Relaxed structures from a DFT study of Ge on Si's site at the Si core of the basal 30° Shockley partial in SiC (P63mc)

They can include metastable forms and reference structures, such as a clean host or a free molecule. Learned potentials proposed many of the starting structures, and made any amorphous part.

The defect in the dipole's cell (C448GeSi447), relaxed in r2SCAN:
896
Lattice="19.1785 -20.1684 -0.681 18.2296 20.1684 0.7312 0 0 12.3107" pbc="T T T"
Si 11.869 0.265 0.047
Si 20.815 -2.199 0.133
C 15.395 -0.33 0.087
C 17.27 -17.957 0.192
Si 20.835 -17.333 0.196
C 20.887 -15.442 0.249
C 20.895 -5.354 0.241
Si 19.104 -4.729 0.229
C 19.05 -2.834 0.158
C 24.419 -2.8 0.187
Si 15.491 -2.219 0.193
Si 26.191 -2.138 0.197
C 15.553 -15.434 0.286
Si 19.113 -14.809 0.26
C 19.141 -12.913 0.291
C 24.501 -12.927 0.313
Si 15.585 -12.287 0.325
Si 20.925 -12.29 0.291
C 15.592 -10.403 0.325
C 20.932 -10.398 0.302
Si 17.369 -9.772 0.302
Si 22.713 -9.763 0.323
C 17.361 -7.879 0.284
C 22.705 -7.862 0.316
Si 15.582 -7.26 0.299
Si 20.917 -7.244 0.283
C 15.562 -5.375 0.271
Si 13.781 -4.756 0.312
Si 24.469 -4.698 0.278
C 13.741 -2.862 0.276
Si 10.25 -2.318 0.337
C 13.806 -12.902 0.365
C 10.257 -10.389 0.428
C 26.288 -10.404 0.383
Si 12.037 -9.773 0.376
Si 28.071 -9.769 0.45
C 12.033 -7.892 0.357
Si 10.253 -7.285 0.418
Si 26.283 -7.215 0.392
C 10.249 -5.413 0.422
C 26.276 -5.305 0.358
C 28.066 -7.856 0.476
Si 8.479 -4.785 0.496
C 8.486 -2.906 0.535
C 31.677 -5.356 0.597
Si 29.901 -4.706 0.552
Si 8.667 0.248 0.592
C 3.22 -2.845 0.666
C 29.973 -2.819 0.657
Si 4.998 -2.222 0.65
Si 31.767 -2.192 0.7
C 5.074 -0.327 0.749
C 31.883 -0.295 0.841
Si 3.325 0.312 0.777
Si 35.422 0.321 0.838
Si 30.149 0.358 0.92
C 3.425 2.202 0.873
Si 7.05 2.787 0.938
C 8.848 2.115 0.989
C 30.205 2.253 1.031
Si 33.74 2.846 0.963
C 7.09 4.685 0.996
Si 5.303 5.338 0.964
Si 7.112 7.86 1.04
Si 28.48 2.978 1.147
Si 10.698 5.296 1.122
Si 32.018 5.377 1.071
C 10.69 7.211 1.123
C 28.491 4.832 1.166
Si 26.71 5.423 1.242
C 26.708 7.3 1.233
Si 12.473 7.852 1.206
Si 28.488 7.906 1.174
C 12.465 9.753 1.216
Si 24.926 10.4 1.228
C 24.929 12.281 1.224
Si 12.474 12.92 1.248
C 24.998 2.254 1.317
C 12.498 4.683 1.258
C 23.182 4.754 1.323
Si 16.078 5.349 1.328
Si 21.404 5.373 1.343
C 16.053 7.245 1.284
C 21.384 7.265 1.31
Si 17.828 7.875 1.304
Si 23.154 7.897 1.285
C 17.819 9.765 1.293
C 23.15 9.777 1.266
Si 14.25 10.388 1.262
Si 19.597 10.399 1.293
C 14.255 12.288 1.282
C 19.604 12.292 1.3
Si 17.828 12.914 1.308
Si 23.159 12.909 1.27
C 17.854 14.804 1.34
C 23.174 14.792 1.301
Si 16.082 15.437 1.339
Si 21.411 15.431 1.337
Si 25.073 0.354 1.437
C 14.341 2.189 1.423
C 19.706 2.216 1.428
Si 12.524 2.785 1.354
Si 17.918 2.837 1.427
Si 23.223 2.865 1.372
C 17.866 4.726 1.359
C 16.134 17.333 1.401
Si 17.923 17.963 1.417
C 23.341 -0.297 1.526
Si 19.806 0.32 1.535
C 18.003 19.859 1.496
C 18.058 -0.322 1.575
Si 14.452 0.298 1.6
C 19.931 -17.959 1.721
Si 18.167 -17.329 1.74
C 16.393 -2.846 1.732
C 21.725 -2.823 1.695
Si 18.149 -2.21 1.686
Si 23.494 -2.181 1.69
C 12.663 -0.352 1.694
C 18.216 -15.439 1.794
Si 16.447 -14.805 1.825
Si 21.792 -14.815 1.797
C 21.818 -12.916 1.828
Si 18.252 -12.29 1.835
Si 23.606 -12.294 1.85
C 18.26 -10.402 1.839
Si 20.038 -9.768 1.838
C 14.694 -7.88 1.847
C 20.03 -7.872 1.824
Si 18.247 -7.253 1.816
C 18.224 -5.365 1.78
C 23.579 -5.336 1.818
Si 16.44 -4.739 1.792
Si 21.78 -4.718 1.775
C 27.208 -2.722 1.81
Si 12.828 -2.234 1.807
C 16.471 -12.912 1.855
Si 12.924 -12.273 1.915
C 12.928 -10.396 1.907
C 23.609 -10.397 1.868
Si 14.702 -9.771 1.867
Si 25.393 -9.762 1.913
C 25.386 -7.85 1.919
Si 12.913 -7.266 1.883
Si 23.596 -7.232 1.86
C 12.894 -5.379 1.867
Si 11.113 -4.758 1.944
Si 27.191 -4.657 1.901
Si 9.364 -9.774 1.976
C 9.362 -7.898 1.962
Si 7.589 -7.276 2.022
Si 28.965 -7.227 2.034
C 7.598 -5.4 2.045
C 11.067 -2.832 1.951
C 28.974 -5.324 2.053
Si 5.838 -4.75 2.105
Si 7.665 -2.259 2.117
Si 32.585 -4.724 2.161
C 5.876 -2.856 2.163
C 32.643 -2.826 2.234
Si 2.349 -2.209 2.216
Si 29.056 -2.159 2.158
C 7.826 -0.367 2.195
Si 34.437 -2.201 2.27
C 2.42 -0.314 2.294
Si 0.668 0.319 2.317
Si 6.025 0.287 2.277
C 34.524 -0.306 2.367
Si 32.765 0.331 2.405
Si 27.634 0.554 2.352
C 6.125 2.174 2.445
Si 4.344 2.82 2.43
C 29.274 -0.29 2.458
C 32.847 2.221 2.498
C 4.394 4.713 2.487
Si 9.781 2.727 2.619
Si 31.095 2.867 2.57
C 9.791 4.645 2.625
C 31.127 4.754 2.617
Si 8.001 5.309 2.559
C 8.008 7.221 2.584
C 27.62 2.372 2.71
Si 29.371 5.422 2.697
C 29.377 7.298 2.705
Si 9.793 7.849 2.652
C 9.787 9.754 2.679
Si 11.57 10.391 2.745
Si 25.851 2.92 2.827
C 25.827 4.793 2.799
Si 13.396 5.329 2.799
Si 24.054 5.398 2.846
C 13.376 7.23 2.76
C 24.043 7.283 2.821
Si 15.155 7.865 2.811
Si 20.494 7.884 2.846
Si 25.818 7.904 2.778
C 15.145 9.758 2.807
C 20.486 9.77 2.83
C 25.815 9.778 2.759
Si 16.926 10.393 2.829
Si 22.262 10.403 2.81
C 11.57 12.298 2.772
C 16.933 12.29 2.843
C 22.268 12.291 2.812
Si 15.154 12.914 2.831
Si 20.496 12.914 2.839
C 11.607 2.135 2.896
C 22.356 2.23 2.931
C 15.191 4.713 2.868
C 20.527 4.736 2.894
Si 18.746 5.361 2.89
C 18.721 7.255 2.85
C 15.181 14.806 2.863
C 20.517 14.801 2.87
Si 18.75 15.435 2.888
C 18.796 17.33 2.946
C 26.053 -0.247 2.99
Si 22.445 0.336 3.046
C 17.038 2.206 2.975
Si 15.239 2.823 2.95
Si 20.576 2.848 2.953
C 15.403 -0.334 3.131
C 20.698 -0.311 3.093
Si 17.149 0.31 3.088
C 19.048 -2.834 3.239
Si 20.812 -2.199 3.213
C 17.271 -17.956 3.27
Si 20.836 -17.333 3.271
C 20.888 -15.443 3.326
Si 19.114 -14.809 3.337
C 15.562 -5.376 3.346
C 20.894 -5.354 3.32
Si 19.103 -4.729 3.308
C 13.742 -2.867 3.333
C 24.447 -2.788 3.259
Si 15.491 -2.222 3.258
Si 26.236 -2.119 3.276
Si 11.792 0.255 3.295
C 15.554 -15.433 3.364
C 13.807 -12.902 3.443
C 19.141 -12.914 3.368
C 24.499 -12.924 3.391
Si 15.586 -12.287 3.401
Si 20.925 -12.29 3.368
C 15.593 -10.403 3.4
C 20.931 -10.399 3.379
Si 17.369 -9.772 3.379
Si 22.713 -9.764 3.4
C 12.033 -7.892 3.434
C 17.362 -7.879 3.36
C 22.704 -7.864 3.394
Si 15.582 -7.261 3.376
Si 20.917 -7.245 3.361
C 26.282 -5.301 3.432
Si 13.782 -4.758 3.384
Si 24.478 -4.691 3.354
C 10.256 -10.388 3.506
C 26.287 -10.405 3.461
Si 12.037 -9.773 3.452
Si 28.07 -9.77 3.528
Si 10.253 -7.286 3.486
Si 26.284 -7.213 3.467
C 10.248 -5.416 3.492
C 28.066 -7.859 3.554
Si 8.476 -4.79 3.585
Si 29.894 -4.701 3.627
C 8.474 -2.917 3.646
Si 10.229 -2.316 3.598
C 31.673 -5.351 3.675
C 3.221 -2.844 3.737
C 29.938 -2.804 3.702
Si 5 -2.221 3.72
Si 31.752 -2.187 3.777
C 5.083 -0.327 3.792
Si 3.329 0.312 3.834
Si 8.594 0.262 3.841
C 31.861 -0.293 3.935
Si 35.425 0.322 3.917
C 3.428 2.202 3.948
Si 30.103 0.354 4.009
Si 7.036 2.802 4.023
Si 33.741 2.847 4.04
Si 5.299 5.342 4.043
C 8.812 2.138 4.085
C 30.206 2.242 4.112
C 7.082 4.695 4.075
Si 32.019 5.377 4.149
Si 7.111 7.859 4.117
C 10.218 -0.507 4.16
Si 28.475 2.93 4.233
C 28.487 4.805 4.247
Si 10.7 5.296 4.196
C 10.691 7.211 4.199
C 12.503 4.688 4.33
Si 26.712 5.416 4.32
C 26.71 7.296 4.31
Si 12.473 7.851 4.283
Si 28.487 7.908 4.252
C 12.465 9.752 4.293
C 23.15 9.777 4.344
Si 14.249 10.389 4.339
Si 24.927 10.4 4.305
C 24.929 12.282 4.3
Si 12.472 12.922 4.326
Si 23.159 12.909 4.346
C 24.998 2.262 4.391
Si 12.537 2.796 4.425
Si 23.224 2.866 4.447
C 17.864 4.725 4.437
C 23.182 4.754 4.4
Si 16.076 5.348 4.406
Si 21.405 5.373 4.42
C 16.052 7.244 4.362
C 21.384 7.265 4.387
Si 17.828 7.875 4.382
Si 23.154 7.897 4.362
C 17.818 9.764 4.37
Si 19.597 10.398 4.371
C 14.254 12.29 4.36
C 19.604 12.292 4.378
Si 17.829 12.914 4.387
C 17.855 14.804 4.418
C 23.175 14.792 4.374
Si 16.084 15.437 4.417
Si 21.411 15.431 4.412
Si 25.112 0.369 4.498
C 14.357 2.191 4.495
C 19.703 2.215 4.507
Si 17.915 2.835 4.506
C 16.138 17.333 4.48
Si 17.926 17.963 4.496
C 23.362 -0.289 4.586
Si 19.796 0.32 4.614
C 18.005 19.859 4.575
C 18.04 -0.32 4.655
Si 14.537 0.297 4.662
C 19.934 -17.96 4.798
Si 18.169 -17.33 4.817
C 16.381 -2.843 4.811
C 21.732 -2.82 4.769
Si 18.141 -2.209 4.764
Si 23.504 -2.174 4.76
C 12.847 -0.367 4.751
C 18.216 -15.44 4.872
Si 16.447 -14.805 4.903
Si 21.789 -14.812 4.876
C 16.471 -12.911 4.933
C 21.817 -12.914 4.906
Si 18.252 -12.29 4.912
Si 23.606 -12.295 4.928
C 18.259 -10.402 4.917
C 23.609 -10.397 4.946
Si 14.707 -9.776 4.945
Si 20.038 -9.768 4.915
C 14.705 -7.893 4.924
C 20.028 -7.872 4.901
Si 18.245 -7.253 4.894
Si 23.597 -7.231 4.935
C 12.927 -5.418 4.944
C 18.221 -5.364 4.858
C 23.581 -5.336 4.891
Si 16.435 -4.737 4.871
Si 21.783 -4.717 4.85
C 27.197 -2.732 4.894
Si 12.873 -2.261 4.881
Si 12.925 -12.273 4.992
C 12.928 -10.395 4.984
Si 25.393 -9.761 4.99
C 9.365 -7.89 5.041
C 25.387 -7.849 4.995
Si 12.93 -7.286 4.961
Si 11.154 -4.837 5.018
Si 27.188 -4.659 4.979
C 11.167 -3.008 5.02
Si 9.366 -9.77 5.054
Si 7.588 -7.277 5.101
Si 28.964 -7.228 5.111
C 7.59 -5.405 5.126
C 28.972 -5.324 5.128
Si 5.829 -4.756 5.184
Si 32.585 -4.724 5.237
C 5.844 -2.87 5.243
Si 7.602 -2.251 5.199
Si 29.023 -2.148 5.223
C 32.641 -2.828 5.304
Si 2.356 -2.209 5.294
Si 34.437 -2.201 5.344
C 7.615 -0.358 5.296
C 2.439 -0.313 5.37
C 34.529 -0.306 5.442
Si 0.676 0.318 5.394
Si 5.929 0.303 5.369
C 29.162 -0.262 5.519
Si 32.775 0.331 5.473
C 6.101 2.188 5.525
Si 4.333 2.831 5.51
C 32.85 2.221 5.575
Si 31.097 2.865 5.643
C 4.388 4.72 5.565
Si 8.003 5.309 5.636
Si 9.8 2.74 5.687
C 9.797 4.652 5.702
C 31.128 4.753 5.693
C 8.008 7.221 5.662
Si 9.793 7.847 5.73
C 27.591 2.373 5.781
Si 29.372 5.422 5.765
C 13.374 7.228 5.839
C 29.378 7.298 5.779
C 9.787 9.753 5.756
C 25.816 9.78 5.836
Si 11.57 10.391 5.823
C 11.569 12.299 5.849
C 10.244 -0.515 5.9
Si 25.837 2.929 5.901
C 15.19 4.712 5.948
C 25.822 4.798 5.879
Si 13.393 5.325 5.88
Si 24.051 5.401 5.923
C 18.722 7.255 5.928
C 24.042 7.285 5.899
Si 15.154 7.864 5.889
Si 20.494 7.884 5.924
Si 25.818 7.905 5.855
C 15.144 9.758 5.884
C 20.487 9.77 5.908
Si 16.926 10.393 5.907
Si 22.263 10.403 5.888
C 16.933 12.29 5.92
C 22.269 12.292 5.889
Si 15.154 12.914 5.908
Si 20.497 12.915 5.917
C 15.181 14.806 5.94
C 20.52 14.802 5.948
C 25.947 -0.285 6.046
C 11.638 2.154 5.956
C 22.36 2.23 6.007
Si 15.236 2.822 6.031
Si 20.578 2.847 6.03
C 20.528 4.736 5.971
Si 18.746 5.36 5.967
Si 18.752 15.436 5.966
C 18.801 17.331 6.024
Si 22.456 0.335 6.113
Si 27.589 0.554 6.144
C 17.035 2.206 6.057
C 15.395 -0.33 6.242
C 20.706 -0.312 6.165
Si 11.869 0.265 6.202
Si 17.145 0.311 6.186
C 17.271 -17.957 6.348
C 19.05 -2.834 6.313
C 24.43 -2.801 6.338
Si 15.49 -2.219 6.348
Si 20.814 -2.2 6.287
Si 26.207 -2.138 6.348
Si 20.835 -17.333 6.351
C 15.553 -15.433 6.441
C 20.887 -15.442 6.404
Si 19.114 -14.809 6.416
C 19.141 -12.913 6.446
Si 20.925 -12.29 6.447
C 17.361 -7.879 6.439
Si 20.917 -7.245 6.438
C 15.562 -5.375 6.427
C 20.895 -5.354 6.396
Si 19.104 -4.729 6.384
Si 24.471 -4.698 6.431
C 13.741 -2.863 6.431
C 13.806 -12.901 6.52
C 24.501 -12.928 6.469
Si 15.585 -12.287 6.481
C 15.592 -10.403 6.48
C 20.931 -10.399 6.457
C 26.287 -10.406 6.538
Si 12.037 -9.773 6.532
Si 17.369 -9.772 6.457
Si 22.713 -9.764 6.478
C 12.033 -7.892 6.512
C 22.705 -7.862 6.471
Si 15.582 -7.26 6.454
Si 26.283 -7.214 6.545
C 26.279 -5.302 6.511
Si 13.781 -4.756 6.467
Si 10.25 -2.318 6.493
C 10.257 -10.39 6.583
Si 28.07 -9.771 6.605
C 28.065 -7.859 6.63
Si 10.253 -7.285 6.573
C 10.249 -5.413 6.577
Si 8.479 -4.785 6.651
Si 29.895 -4.701 6.696
C 8.486 -2.906 6.691
Si 8.667 0.248 6.747
C 31.674 -5.352 6.751
C 3.221 -2.845 6.822
C 29.941 -2.803 6.751
Si 4.999 -2.222 6.806
Si 31.756 -2.193 6.845
C 5.074 -0.327 6.904
Si 3.325 0.312 6.933
C 31.88 -0.297 6.994
Si 35.422 0.321 6.994
C 3.425 2.202 7.029
Si 30.143 0.344 7.069
C 8.848 2.114 7.144
Si 7.05 2.787 7.093
Si 33.741 2.846 7.118
Si 5.303 5.337 7.119
C 30.203 2.243 7.183
C 7.09 4.684 7.151
Si 32.019 5.377 7.225
Si 7.111 7.859 7.195
Si 28.48 2.972 7.3
C 28.491 4.828 7.32
Si 10.698 5.296 7.277
C 10.69 7.211 7.279
Si 28.488 7.906 7.329
C 12.498 4.683 7.414
Si 26.71 5.421 7.397
C 16.053 7.245 7.439
C 26.709 7.298 7.388
Si 12.473 7.852 7.361
Si 23.154 7.897 7.44
C 12.465 9.752 7.371
C 17.819 9.765 7.448
C 23.15 9.776 7.422
Si 14.249 10.389 7.417
Si 19.597 10.399 7.448
Si 24.926 10.4 7.383
C 14.254 12.29 7.437
C 24.929 12.281 7.379
Si 12.473 12.921 7.403
Si 23.159 12.909 7.425
C 24.998 2.252 7.472
Si 12.524 2.785 7.509
Si 23.223 2.865 7.527
C 17.866 4.726 7.514
C 23.182 4.753 7.478
Si 16.078 5.349 7.483
Si 21.404 5.372 7.498
C 21.384 7.264 7.465
Si 17.828 7.875 7.46
C 19.604 12.292 7.455
Si 17.829 12.914 7.464
C 17.854 14.804 7.495
C 23.174 14.791 7.456
Si 16.083 15.437 7.494
Si 21.411 15.431 7.493
Si 25.071 0.352 7.592
C 14.341 2.189 7.578
C 19.706 2.216 7.583
Si 17.918 2.837 7.582
C 16.137 17.333 7.555
Si 17.925 17.963 7.572
C 18.058 -0.322 7.73
C 23.34 -0.298 7.68
Si 19.806 0.32 7.69
C 18.004 19.859 7.651
C 21.725 -2.823 7.847
Si 18.149 -2.21 7.841
Si 23.494 -2.183 7.84
C 12.663 -0.352 7.85
Si 14.452 0.298 7.756
C 19.931 -17.959 7.876
Si 18.167 -17.329 7.895
C 18.216 -15.439 7.949
C 18.224 -5.365 7.935
Si 16.44 -4.739 7.947
Si 21.779 -4.719 7.928
C 16.393 -2.846 7.887
Si 16.447 -14.805 7.98
Si 21.792 -14.815 7.953
C 16.471 -12.912 8.01
C 21.818 -12.917 7.983
Si 18.252 -12.29 7.99
Si 23.606 -12.295 8.005
C 18.26 -10.402 7.995
C 23.609 -10.398 8.023
Si 14.702 -9.771 8.022
Si 20.038 -9.768 7.993
C 14.694 -7.88 8.002
C 20.03 -7.872 7.979
Si 12.913 -7.266 8.039
Si 18.247 -7.253 7.971
Si 23.596 -7.232 8.014
C 12.894 -5.379 8.022
C 23.579 -5.337 7.971
C 27.205 -2.724 7.967
Si 12.828 -2.234 7.963
Si 12.924 -12.274 8.07
C 12.928 -10.396 8.062
Si 9.364 -9.774 8.131
Si 25.393 -9.762 8.067
C 9.362 -7.898 8.118
C 25.386 -7.852 8.072
Si 11.113 -4.758 8.099
Si 27.19 -4.659 8.056
C 11.067 -2.832 8.106
Si 7.589 -7.276 8.178
Si 28.965 -7.229 8.186
C 7.598 -5.4 8.201
C 28.974 -5.325 8.201
Si 5.839 -4.75 8.261
Si 32.585 -4.725 8.314
C 5.876 -2.856 8.319
Si 7.665 -2.259 8.273
Si 29.054 -2.161 8.286
C 32.642 -2.827 8.379
Si 2.349 -2.209 8.371
Si 34.437 -2.202 8.42
C 7.826 -0.367 8.351
C 2.42 -0.314 8.449
Si 6.025 0.287 8.433
C 34.522 -0.306 8.521
Si 0.668 0.319 8.472
Si 27.634 0.548 8.505
C 29.273 -0.294 8.616
Si 32.764 0.33 8.558
C 6.125 2.174 8.6
Si 4.344 2.82 8.585
C 4.394 4.713 8.643
C 32.846 2.221 8.652
Si 31.095 2.868 8.721
Si 8.001 5.309 8.714
C 8.008 7.221 8.739
Si 9.781 2.727 8.775
C 9.791 4.645 8.78
C 31.127 4.755 8.769
Si 9.793 7.848 8.808
C 9.787 9.754 8.834
C 27.62 2.368 8.864
Si 29.371 5.421 8.851
C 13.376 7.23 8.915
C 29.377 7.298 8.86
Si 25.818 7.904 8.933
C 25.815 9.778 8.914
Si 11.57 10.39 8.9
C 11.57 12.298 8.927
Si 25.851 2.918 8.982
C 15.191 4.713 9.023
C 20.527 4.736 9.049
C 25.828 4.791 8.954
Si 13.396 5.328 8.955
Si 18.746 5.36 9.045
Si 24.054 5.397 9.001
C 18.721 7.255 9.006
C 24.043 7.282 8.977
Si 15.155 7.865 8.966
Si 20.494 7.884 9.002
C 15.145 9.758 8.962
C 20.486 9.77 8.985
Si 16.926 10.393 8.984
Si 22.262 10.402 8.965
C 16.933 12.29 8.998
C 22.268 12.291 8.967
Si 15.154 12.914 8.986
Si 20.496 12.914 8.995
C 15.181 14.806 9.017
C 20.517 14.801 9.026
Si 18.75 15.435 9.043
C 26.05 -0.249 9.144
C 11.607 2.135 9.052
C 17.038 2.206 9.131
C 22.356 2.23 9.086
Si 15.239 2.824 9.105
Si 20.577 2.847 9.108
C 18.796 17.329 9.101
C 20.698 -0.312 9.248
Si 17.149 0.31 9.244
Si 22.445 0.335 9.201
C 15.403 -0.334 9.287
C 17.27 -17.957 9.425
Si 20.836 -17.333 9.427
C 19.048 -2.834 9.394
C 24.436 -2.79 9.41
Si 15.491 -2.223 9.413
Si 20.812 -2.199 9.367
Si 26.219 -2.123 9.424
C 15.553 -15.433 9.519
C 20.888 -15.443 9.482
Si 19.114 -14.809 9.493
C 19.141 -12.914 9.524
C 24.499 -12.924 9.546
Si 20.925 -12.29 9.524
C 20.931 -10.399 9.535
Si 17.369 -9.772 9.534
C 17.362 -7.879 9.515
C 22.704 -7.864 9.549
Si 15.582 -7.261 9.531
Si 20.917 -7.245 9.516
C 15.563 -5.376 9.501
C 20.894 -5.354 9.475
Si 13.783 -4.758 9.539
Si 19.103 -4.729 9.463
Si 24.475 -4.693 9.507
C 13.742 -2.867 9.488
Si 11.792 0.255 9.45
C 13.807 -12.902 9.598
Si 15.585 -12.287 9.557
C 15.593 -10.403 9.555
C 26.288 -10.405 9.616
Si 12.037 -9.773 9.608
Si 22.713 -9.764 9.556
C 12.033 -7.892 9.589
Si 10.253 -7.286 9.641
Si 26.283 -7.217 9.62
C 10.248 -5.416 9.647
C 26.277 -5.308 9.583
C 10.256 -10.388 9.661
Si 28.071 -9.769 9.683
C 28.066 -7.856 9.708
Si 8.476 -4.79 9.74
C 31.677 -5.358 9.829
Si 29.899 -4.713 9.771
C 8.474 -2.917 9.802
C 29.965 -2.827 9.796
Si 10.229 -2.316 9.753
C 3.221 -2.844 9.893
Si 5 -2.222 9.875
Si 31.757 -2.189 9.921
C 5.083 -0.327 9.947
Si 3.329 0.312 9.99
Si 8.594 0.262 9.996
C 31.86 -0.293 10.089
Si 35.424 0.321 10.072
C 3.428 2.202 10.103
Si 30.107 0.369 10.159
C 8.812 2.138 10.241
Si 7.036 2.802 10.178
Si 33.74 2.847 10.195
C 7.082 4.695 10.23
Si 5.3 5.343 10.198
C 10.218 -0.507 10.315
C 30.209 2.253 10.262
Si 32.019 5.377 10.303
Si 7.111 7.859 10.273
Si 28.474 2.932 10.386
C 28.486 4.806 10.401
Si 10.7 5.296 10.352
C 10.691 7.211 10.355
Si 12.473 7.851 10.438
Si 28.487 7.908 10.407
C 12.465 9.752 10.449
C 24.998 2.262 10.546
C 12.503 4.688 10.485
Si 26.712 5.417 10.475
C 16.052 7.244 10.517
C 21.384 7.265 10.543
C 26.709 7.296 10.465
Si 17.828 7.875 10.538
Si 23.154 7.897 10.517
C 17.818 9.764 10.526
C 23.15 9.777 10.499
Si 14.25 10.388 10.495
Si 19.597 10.398 10.526
Si 24.927 10.401 10.46
C 14.255 12.288 10.515
C 19.604 12.292 10.533
C 24.929 12.282 10.455
Si 12.475 12.918 10.48
Si 17.829 12.914 10.542
Si 23.159 12.909 10.501
C 23.175 14.792 10.529
C 14.357 2.191 10.65
Si 12.537 2.796 10.581
Si 23.224 2.866 10.602
C 17.864 4.724 10.592
C 23.182 4.754 10.555
Si 16.076 5.347 10.561
Si 21.404 5.373 10.575
C 17.854 14.804 10.573
Si 16.083 15.437 10.572
Si 21.411 15.431 10.568
C 16.135 17.333 10.633
C 23.362 -0.289 10.742
Si 25.112 0.369 10.653
C 19.704 2.215 10.662
Si 17.915 2.835 10.661
Si 17.924 17.963 10.651
C 18.004 19.859 10.73
C 18.041 -0.32 10.81
Si 14.537 0.297 10.818
Si 19.796 0.32 10.769
C 21.73 -2.82 10.924
Si 18.142 -2.209 10.919
Si 23.5 -2.175 10.914
C 12.847 -0.367 10.906
C 19.934 -17.96 10.953
Si 18.168 -17.33 10.973
C 18.216 -15.44 11.027
Si 21.789 -14.812 11.031
Si 18.245 -7.253 11.049
C 18.221 -5.364 11.013
C 23.58 -5.336 11.047
Si 16.435 -4.737 11.026
Si 21.782 -4.717 11.006
C 16.382 -2.842 10.966
C 27.128 -2.756 11.037
Si 12.873 -2.261 11.037
Si 16.447 -14.805 11.058
C 16.47 -12.911 11.088
C 21.817 -12.914 11.061
Si 12.925 -12.273 11.147
Si 18.252 -12.29 11.068
Si 23.606 -12.295 11.084
C 12.929 -10.395 11.14
C 18.259 -10.401 11.073
C 23.609 -10.397 11.102
Si 14.707 -9.776 11.1
Si 20.038 -9.768 11.071
Si 25.393 -9.761 11.146
C 14.705 -7.893 11.08
C 20.029 -7.872 11.057
Si 12.93 -7.286 11.116
Si 23.597 -7.232 11.091
C 12.927 -5.418 11.1
Si 27.175 -4.67 11.132
Si 9.366 -9.77 11.209
C 9.365 -7.89 11.196
C 25.387 -7.85 11.151
Si 11.154 -4.837 11.173
C 11.167 -3.008 11.176
Si 7.588 -7.277 11.257
Si 28.965 -7.223 11.266
C 7.59 -5.405 11.281
C 28.972 -5.314 11.284
Si 5.829 -4.756 11.339
Si 32.584 -4.726 11.392
C 5.844 -2.87 11.398
Si 7.602 -2.251 11.354
Si 2.355 -2.209 11.449
Ge 29.013 -2.143 11.378
C 32.637 -2.829 11.458
Si 34.435 -2.202 11.498
C 7.615 -0.358 11.451
C 2.438 -0.313 11.525
Si 0.676 0.317 11.549
Si 5.929 0.303 11.524
C 34.528 -0.306 11.596
Si 32.775 0.331 11.628
C 29.17 -0.193 11.68
C 6.101 2.188 11.68
C 32.849 2.222 11.73
Si 4.333 2.831 11.665
C 4.388 4.72 11.721
Si 9.8 2.74 11.842
Si 31.098 2.869 11.797
C 31.128 4.756 11.848
Si 8.003 5.31 11.791
C 8.008 7.221 11.817
C 27.588 2.385 11.939
C 9.797 4.652 11.857
Si 29.372 5.424 11.92
C 29.378 7.299 11.934
Si 9.793 7.848 11.885
C 9.787 9.754 11.912
C 25.82 4.802 12.034
Si 13.393 5.325 12.036
C 13.374 7.228 11.994
Si 15.154 7.864 12.044
Si 25.817 7.906 12.01
C 15.144 9.757 12.04
C 25.816 9.78 11.992
Si 11.569 10.391 11.978
Si 22.263 10.403 12.043
C 11.569 12.299 12.005
C 22.269 12.292 12.044
C 10.244 -0.515 12.055
C 11.638 2.154 12.111
Si 25.834 2.934 12.057
C 15.19 4.712 12.104
C 20.528 4.736 12.126
Si 18.746 5.36 12.123
Si 24.05 5.403 12.078
C 18.722 7.255 12.083
C 24.041 7.286 12.054
Si 20.494 7.884 12.079
C 20.487 9.77 12.063
Si 16.926 10.393 12.062
C 16.933 12.29 12.075
Si 15.154 12.913 12.064
Si 20.497 12.915 12.072
C 15.18 14.806 12.095
C 20.519 14.802 12.103
Si 18.751 15.436 12.121
C 25.949 -0.283 12.201
C 17.035 2.206 12.213
C 22.36 2.23 12.163
Si 15.236 2.822 12.186
Si 20.578 2.847 12.185
C 18.799 17.331 12.179
C 20.706 -0.311 12.321
Si 17.145 0.311 12.342
Si 22.456 0.335 12.269
Si 27.584 0.572 12.306
